crystal, symmetry, system, theory, result
(010) In3Al2NP4 surface, Cm, film thickness 7.8 Å, DFT (PBEsol), specific surface energy 0.80 J m⁻²
wolframite InNbO4, -, "Zr atom occupying an In lattice site, on 1 of 4 sublattice sites", HISS, theoretical largest Eg near the Fermi energy 4.578 eV; theoretical energy separation between the highest filled and lowest empty states 0.676 eV; maximum spin magnetic moment on a single atom 0.493 Bohr magnetons